First-principles data

formula, space group, system, functional, result
Sn4S4Se3Te, "Pm, no. 6", "Li_i×, periodic cell with 24 atoms", r2SCAN+D3(BJ), electronic density of states near the Fermi level (within about 0.4 eV) 0.173 states/eV per atom
La4SbSe3, "Pmmm, no. 47", "S_Se (site 2 of 2), on 1 of 12 sublattice sites", HSE06, electronic density of states near the Fermi level (within about 0.4 eV) 0.453 states/eV per atom
TiCo2Al2, R3m, "Mn substituting for Co (next to 6 Al and 6 Co), 1 in 14", PBEsol, electronic density of states near the Fermi level (within about 0.4 eV) 0.991 states/eV per atom; spin polarisation near the Fermi level -12.22 %; total spin magnetic moment of the cell 9.535 Bohr magnetons; highest spin moment of any atom 2.635 Bohr magnetons
Cs4KRb3Cd8Sb4As4, P1, -, PBEsol, electronic density of states near the Fermi level (within about 0.4 eV) 0.092 states/eV per atom; mixing energy relative to CsRbCd2SbAs and CsKCd2SbAs in the P1 structure 0.199 meV atom⁻¹
titanium trialuminide, "I4/mmm, no. 139", -, r2SCAN+D3(BJ), electronic density of states near the Fermi level (within about 0.4 eV) 0.349 states/eV per atom
Hf2Mo2C3, "P-1, no. 2", "Va_C× (next to 3 Hf and 3 Mo), periodic cell with 35 atoms", rev-vdW-DF2, electronic density of states near the Fermi level (within about 0.4 eV) 0.422 states/eV per atom
Ta4NbN5, "Cm, no. 8", -, r2SCAN-L, electronic density of states near the Fermi level (within about 0.4 eV) 0.060 states/eV per atom
famatinite Cu3SbS4, -, "Co_Sb, on 1 of 4 sublattice sites", r2SCAN, electronic density of states near the Fermi level (within about 0.4 eV) 0.420 states/eV per atom; spin polarisation near the Fermi level 5.02 %; highest spin moment of any atom 1.948 Bohr magnetons
Sc2PAs, P63/mmc, -, BEEF-vdW, electronic density of states near the Fermi level (within about 0.4 eV) 0.171 states/eV per atom
SrPd2Al, "P6_3/mmc, no. 194", "Pd_Al×, periodic cell with 32 atoms", OFR2, electronic density of states near the Fermi level (within about 0.4 eV) 0.438 states/eV per atom
Zr3Nb3Au2, R32, -, OFR2, electronic density of states near the Fermi level (within about 0.4 eV) 0.755 states/eV per atom; mixing energy relative to Nb3Au and Zr3Au in the Pm-3n structure -20.42 meV atom⁻¹
Zr6C2N3O, "C2/m, no. 12", -, PBEsol, electronic density of states near the Fermi level (within about 0.4 eV) 0.271 states/eV per atom; polycrystalline shear modulus in the Voigt-Reuss-Hill approximation 156.9 GPa; Hill-averaged Young's modulus 387.6 GPa; maximum zone-centre vibrational frequency of the computational cell 615.7 cm⁻¹; mixing energy relative to Zr6C5O and Zr6N5O in the C2/m structure -32.21 meV atom⁻¹; isotropic Poisson ratio (VRH) 0.236
Co5CuAl6, "Cmmm, no. 65", -, PBEsol, electronic density of states near the Fermi level (within about 0.4 eV) 0.550 states/eV per atom; spin polarisation near the Fermi level 5.49 %; highest spin moment of any atom 0.194 Bohr magnetons
Nb4W3, "P1, no. 1", -, BEEF-vdW, electronic density of states near the Fermi level (within about 0.4 eV) 0.827 states/eV per atom
MnFe4PdNi4, "P4mm, no. 99", -, PBEsol, electronic density of states near the Fermi level (within about 0.4 eV) 0.941 states/eV per atom; spin polarisation near the Fermi level -24.00 %; highest spin moment of any atom 3.054 Bohr magnetons
SrCuGaSi2, "I-4m2, no. 119", "C_i×, periodic cell with 25 atoms", PBEsol, electronic density of states near the Fermi level (within about 0.4 eV) 0.288 states/eV per atom